Calculated properties

Within r2SCAN+rVV10, the band of the Si-H stretch of SiH bonded to three Si (one mode per cell) at the reacting site before the step SiH2Cl* → SiH* + HCl(g) (at two bonded surface atoms (Ge-SiH2Cl and Ge-H)) on otherwise hydrogen-terminated Si(110) surface (A_cell = 1.3 nm²) (remark: not checked against measurements; this method's intensities are noisy on Si and Ge, and weak ones by twofold or more) is found to have an IR intensity per cell with the field normal to the surface of 11 km/mol. The band of the Hf-N stretch of N bonded to two C and Hf (mixed with the rock of CH3 bonded to N; one mode per cell) at the reacting site after the step O-Hf(C5H5)(NMe2)2* → O-HfH(C5H5)(NMe2)* + MeN=CH2 (earlier: HfCp(NMe2)3 binds at O-H and loses NMe2 as HNMe2) on α-cristobalite SiO2(101) surface with 4.9 single silanol groups per nm² (A_cell = 1.6 nm²) was studied in r2SCAN+rVV10 (remark: not checked against measurements; the product may have lower forms), where its IR intensity per cell with the field normal to the surface equals 2.1 km/mol.